First-principles data

| Compound | Symmetry | Functional | Density of states at the Fermi energy [per eV per atom] |
|---|---|---|---|
| HfSc3Y | P-1 | r2SCAN | 0.96 |
| Bi4Hg2YbEu | I4mm | r2SCAN+rVV10 | 0.45 |
| Ca2PdCu | P21/m | r2SCAN | 0.37 |
| Zn6AgCu | P4/mmm | r2SCAN | 0.19 |